{"compound": "Sn6Te7S2", "space_group": "P1", "method": "r2SCAN+rVV10", "average distance d_avg from S to the 3 nearest atoms [Å]": 2.728}
{"compound": "Pt3TeSe4S", "space_group": "Cm", "method": "r2SCAN+D3(BJ)", "average distance d_avg from S to the 3 nearest atoms [Å]": 2.416, "average distance d_avg from Se to the 3 nearest atoms [Å]": 2.523}
{"compound": "ZrTiSe2S2", "space_group": "P2/m", "method": "r2SCAN+D3(BJ)", "average distance d_avg from S to the 3 nearest atoms [Å]": 2.513}
{"compound": "TaSeS", "space_group": "Cm", "method": "rVV10", "average distance d_avg from S to the 3 nearest atoms [Å]": 2.494, "average distance d_avg from Se to the 3 nearest atoms [Å]": 2.637}
{"compound": "RhSb3Se4S4", "space_group": "C2/m", "method": "r2SCAN+D3(BJ)", "average distance d_avg from S to the 3 nearest atoms [Å]": 2.536, "average distance d_avg from Se to the 3 nearest atoms [Å]": 2.688}
{"compound": "Na2Li2ZrS4", "space_group": "C2/m", "method": "HSE06", "average distance d_avg from S to the 3 nearest atoms [Å]": 2.469}
{"compound": "Ta4Te5S3", "space_group": "Pm", "method": "rev-vdW-DF2", "average distance d_avg from S to the 3 nearest atoms [Å]": 2.465, "average distance d_avg from Te to the 3 nearest atoms [Å]": 2.808}
{"compound": "Ir2Cu2S5O", "space_group": "P1", "method": "r2SCAN", "average distance d_avg from S to the 3 nearest atoms [Å]": 2.304}